According to vdW-DF, Sb substituting for Sn (site 2 of 3) in Ir5Sn7 in I4mm (1 in 21) (remark: doubtful: it includes the strain energy of another functional's geometry) has a substitution energy E$_{sub}$ of 0.09 eV.
According to GGA-PBEsol, ZnSnSbBi in R3m has an elastic Debye temperature θ$_{D}$ of 161.1 K.
According to vdW-DF3-opt2, the Sr$_{5}$CaO$_{6}$ (010) surface in C2/m (5.4-Å-thick slab) has an ionization potential of 3.09 eV.
At the N12 level, the Nb$_{6}$NiCu (100) surface in I4/mmm (11.6-Å-thick slab) shows a N(E) within ~0.2 eV of E$_{F}$ of 1.172 states/eV per atom.